Simulation summary

[r2SCAN, static, by perturbation theory] As2SO6 [No. 18]: max. static d_eff (all polarizations parallel) = 1.22 pm/V, powder average of the second-order non-linear coefficient d at zero frequency = 0.892 pm/V
[r2SCAN, static, by perturbation theory] Li2C6N9H2Cl [No. 1]: max. static d_eff (all polarizations parallel) = 3.20 pm/V, powder average of the second-order non-linear coefficient d at zero frequency = 1.658 pm/V
[r2SCAN, static, by perturbation theory] AlSiCN [No. 156]: max. static d_eff (all polarizations parallel) = 4.93 pm/V, powder average of the second-order non-linear coefficient d at zero frequency = 3.39 pm/V
[r2SCAN, static, by perturbation theory] CsZnI3 [No. 36]: max. static d_eff (all polarizations parallel) = 7.92 pm/V, powder average of the second-order non-linear coefficient d at zero frequency = 3.23 pm/V
[r2SCAN, static, by perturbation theory] copper(I) tetracyanoborate [No. 215]: max. static d_eff (all polarizations parallel) = 23.61 pm/V, powder average of the second-order non-linear coefficient d at zero frequency = 17.284 pm/V
[r2SCAN, static, by perturbation theory] (C4H3O2N2F)(C2H3OF3) [No. 4]: max. static d_eff (all polarizations parallel) = 0.75 pm/V, powder average of the second-order non-linear coefficient d at zero frequency = 0.439 pm/V
[r2SCAN, static, by perturbation theory] SmCOB [No. 8]: max. static d_eff (all polarizations parallel) = 2.28 pm/V, powder average of the second-order non-linear coefficient d at zero frequency = 1.54 pm/V
[r2SCAN, static, by perturbation theory] Pb4SiS6 [Cc]: max. static d_eff (all polarizations parallel) = 23.39 pm/V, powder average of the second-order non-linear coefficient d at zero frequency = 16.18 pm/V
[the static χ⁽²⁾, static, by perturbation theory] (C4H4N2)(C2I2) [No. 2]: max. static d_eff (all polarizations parallel) = 0.00 pm/V, powder average of the second-order non-linear coefficient d at zero frequency = 0.00 pm/V
[r2SCAN, static, by perturbation theory] zinc hydrazinecarboxylate [No. 7]: max. static d_eff (all polarizations parallel) = 0.86 pm/V, powder average of the second-order non-linear coefficient d at zero frequency = 0.362 pm/V
[r2SCAN, static, by perturbation theory] cubic zirconium oxysulfide: max. static d_eff (all polarizations parallel) = 26.74 pm/V, powder average of the second-order non-linear coefficient d at zero frequency = 19.57 pm/V
[r2SCAN, static, by perturbation theory] C-type aluminum metaphosphate [No. 9]: max. static d_eff (all polarizations parallel) = 0.17 pm/V, powder average of the second-order non-linear coefficient d at zero frequency = 0.104 pm/V